LDA run on tetragonal MnNi2Pd2Cu3 (P4mm, #99), 1 + 1 superlattice finished: net magnetic moment μ = 0.43 μB per atom
HSE12s+SOC run on rhombohedral CdHgSeS (R3m, #160), 1 + 1 superlattice finished: cell volume per atom = 21.9 A^3/atom
GGA-PBEsol run on rhombohedral FeCoPd3 (R3m, #160) finished: net magnetic moment μ = 1.16 μB per atom
GGA-PBEsol run on IrFe2Co2Ni (P21), 2 + 2 superlattice finished: D_calc = 11.82 g/cc, mean distance to the closest neighbouring atom = 2.484 angstrom, a-axis length = 4.362 angstrom, lattice parameter b = 7.530 angstrom, c = 8.353 angstrom, β (conventional cell) = 100.3 degrees
r²SCAN run on monoclinic VWO4 (P2_1/m, #11), 4 + 4 superlattice finished: average distance between V and its 6 nearest neighbours = 1.968 angstrom
vdW-DF2 run on tetragonal PbSeS (P4/nbm, #125), 2 + 2 superlattice finished: N(E) within ~0.4 eV of E_F = 0.055 states/eV per atom
BEEF-vdW run on trigonal LaScAg2Cd2P4 (P3m1, #156), 1 + 1 superlattice finished: hole effective mass (harmonic mean over directions) = 0.208 mₑ
vdW-DF3-opt2 run on trigonal In4Bi (P-3m1, #164) (remark: doubtful: it includes the strain energy of another functional's geometry) finished: ΔE_f = 0.02 eV per atom